Simulation summary

| Crystal | Symmetry | Case | Method | Calculated E_g [eV] | lab value |
|---|---|---|---|---|---|
| MgZn3Se4 | P-4m2 | on the lattice of MgZn3S4 | PBEsol0 | 3.83 | - |
| ordered MgSe0.25Te0.75 | R3m, no. 160 | -0.8% biaxial strain parallel to (0001) | PBEsol+D3 | 2.03 | - |
| BeZnTe2 | R3m | +3% biaxial strain in the (0001) plane | r2SCAN | 2.20 | - |
| Li3As | Fm-3m | - | HSE06 | 1.81 | - |
| cubic CdS | F-43m, no. 216 | +6.75% [001]/[110] shear strain | HSE06 | 1.97 | unstrained CdS (sphalerite, F-43m): band gap = 2.42 eV (298 K) |
| Mg2AsN3 | Cmc2_1, no. 36 | - | r²SCAN0 | 5.19 | - |
| Cu3VS3Se | R3m, no. 160 | uniaxially strained by +1.5% along [11-20], zero transverse strain | r²SCAN+SOC | 1.07 | - |
| Ag2SnSb | Fm-3m, no. 225 | - | HSE06 | 0.00 | - |